Simulation summary

compound & symmetry & case & method & energy per atom referenced to the Imm2 atomic arrangement [meV/atom] \\
\hline
SnPb2STe2 & C2/m & C2/m order & DFT-HSE06 & -0.034 \\